Compound	Space group	Case	Theory	Remark	Electron effective mass [m_e]
Cd2Zn2Se3Te	C2	+1% biaxial strain in the (001) plane	mBEEF	-	0.11
RbTlCu4Cl4I2	Pm	-	r2SCAN meta-GGA	-	0.64
LaYbSe2S	Cmc21	+2.25% uniaxial strain along [010], other dimensions held	r2SCAN meta-GGA	-	0.56
C2H2N4O12	P21/c	under biaxial strain of +1.2% in the (010) plane	r2SCAN meta-GGA	doubtful	8.71
C4H6Cl10Si4	P-1	at 2 GPa	r²SCAN+rVV10	-	1.78
SiN2	Pa-3	-	DFT (PBEsol)	-	0.64
ZrTiGe2O8	I-4	-1.2% biaxial strain in the (001) plane	optB88-vdW	doubtful	6.57
K3Na2AuO2Te	P-4m2	under biaxial strain of +2% in the (001) plane	r2SCAN meta-GGA	-	1.02
SnPtSe4	Imma	-	DFT (PBEsol)	doubtful: the gap is so narrow that the bands may be inverted	0.34
InAl2Sb3	Imm2	+2.25% shear strain between [010] and [100]	DFT (PBEsol)	-	0.05
In3Sc2N5	C2/m	uniaxial strain ∥ [001]: +3%, transverse dimensions constant	AK13	-	0.21
CsRbWO4	I-4	in the CsRbOsO4 lattice	SCAN+rVV10	-	0.65
C5H3I2N	Fmm2	at 2 GPa	HSE06+D3	-	0.73
PbLa2O4	Fd-3m	-	r2SCAN meta-GGA	-	1.13
strontium hexafluorozirconate (SrZrF6)	Fm-3m	in the SrTiF6 lattice	r2SCAN meta-GGA	doubtful	2.87
Ca2BiNbO6	C2/m	uniaxially strained by -3% along [010]	r2SCAN meta-GGA	doubtful	0.53